formula, system, theory, remark, base-10 logarithm of the unimolecular rate constant from the adsorbed state in s⁻¹ at 250 °C
bare Mo(110), "reaction Mo(MeCp)(CO)2(NO) → O* + C8H7MoNO2* (Mo(MeCp)(CO)2(NO) = dicarbonyl(methylcyclopentadienyl)(nitrosyl)molybdenum) at a full inhibitor layer of acetylacetone (enol) (bound by Hacac → C5H7O2* + ½ H2; 3.3 per nm²), less one molecule per cell,, 1.54 nm² cell, gas at 10 Pa", transition-state theory on rev-vdW-DF2//r2SCAN+rVV10, "not checked against measurements; a spectator ligand has slipped on or left its metal; from a constrained structure, not a true saddle; with estimated vibrations", 11.3